Simulation summary

Task: estimate the r2SCAN+rVV10 result for LaIr₂B₂ (Fddd).
Answer: density of states within about 0.2 eV of the Fermi level 0.405 states/eV per atom

Task: estimate the PBEsol result for CaAg2In (P4/mmm).
Answer: bulk modulus 60 GPa

Task: estimate the PBEsol result for LaAlTa₂O₈ (P2/m).
Answer: bulk modulus 178 GPa

Task: estimate the r2SCAN+rVV10 result for ZrTiSi₂ (Amm2).
Answer: density of states within about 0.2 eV of the Fermi level 0.307 states/eV per atom, mean Fermi velocity 3.957 10⁵ m/s and energy relative to the Pmn21 structure 23.35 meV/atom

Task: estimate the r2SCAN result for PdNiSi₄ (R3̄m).
Answer: resistivity times mean free path, ρλ (along c) 13.51 10⁻¹⁶ Ω m²

Task: estimate the SOGGA result for VZr2 (P6/mmm).
Answer: elastic constant C12 91.38 GPa, elastic constant C13 45.62 GPa, elastic constant C33 244.7 GPa, elastic constant C44 23.45 GPa, largest spin moment on one atom 1.271 μB and Poisson's ratio (Hill average) 0.326

Task: estimate the SevenNet-0 (machine-learned potential) result for TaMoPt₆ (P6̄m2).
Answer: volume 15.8 Å³ per atom

Task: estimate the r2SCAN result for AgAuCd₂Ga₂Te₆ (P1).
Answer: highest zone-centre vibration of the computed cell 215.7 cm⁻¹ and energy of mixing from AgCdGaTe3 and AuCdGaTe3 in the Cm structure 1.061 meV/atom

Task: estimate the PBEsol result for Zr₄Te₃Se (I4mm).
Answer: volume 22.9 Å³ per atom

Q: What does LDA give for 4H-germanium (+3.6% (112̄0) biaxial strain)?
A: The lowest optical phonon at the zone centre (negative if imaginary) is 48.14 cm⁻¹.

Q: What does PBEsol give for In₂Al₅As₇ (R3m)?
A: The bulk modulus is 67 GPa.

Task: estimate the r2SCAN result for Ti₂PtPd (P4/mmm).
Answer: resistivity from phonons at 300 K (in the basal plane) 25.37 μΩ cm, resistivity from phonons at 300 K (along c) 17.49 μΩ cm, electron-phonon coupling constant λ 0.605 and electrons' mean free path at 300 K 3.504 nm

Q: What does rVV10 give for LaCo₂Si (R3̄m)?
A: The calculated band gap is 0.00 eV.

Task: estimate the HSE12 result for Rh₃PtAl₄ (Pmmm).
Answer: lowest optical phonon at the zone centre (negative if imaginary) 98.72 cm⁻¹

Task: estimate the PET-OMat-S (machine-learned potential) result for TaTiN₂ (Cmc2₁).
Answer: bulk modulus 298 GPa

Q: What does PBEsol give for TiSiC₂ (P3m1)?
A: The elastic constant C13 is 135.8 GPa, the elastic constant C33 is 192.0 GPa, the elastic constant C44 is 70.87 GPa, the Poisson's ratio (Hill average) is 0.311, the longitudinal speed of sound in a polycrystal is 8.868 km/s and the transverse speed of sound in a polycrystal is 4.646 km/s.

Q: What does rSCAN give for ZrTi5O6 (P-62m)?
A: The calculated band gap is 0.00 eV.

Task: estimate the PBEsol result for purple plague (AuAl₂) (Fm3̄m) ((111) biaxial strain, ε_∥ = -1.5%, ε_⊥ = 0).
Answer: lowest optical phonon at the zone centre (negative if imaginary) 243.3 cm⁻¹

Q: What does HISS+SOC give for In5P2As2Sb (Cm)?
A: The calculated band gap is 0.80 eV.

Task: estimate the r2SCAN result for RbBeSb (P6̄m2).
Answer: volume 29.9 Å³ per atom

Task: estimate the PBEsol result for Sr₂CuO₂I (R3̄m).
Answer: calculated band gap 2.43 eV

Q: What does r2SCAN+SOC give for LaLi4In (Cmmm)?
A: The density of states within about 0.2 eV of the Fermi level is 0.553 states/eV per atom.

Q: What does CAM-B3LYP give for Pb₂GeSe₂Te (P3m1) (at the lattice parameters of Pb₂SnSe₂Te) (remark: doubtful: it relaxed to a cell whose proportions differ from the given one's by over 8%)?
A: The calculated smallest direct gap is 3.694 eV.

Q: What does HSE06 give for CsInBr₂ (R3̄m)?
A: The volume is 43.4 Å³ per atom.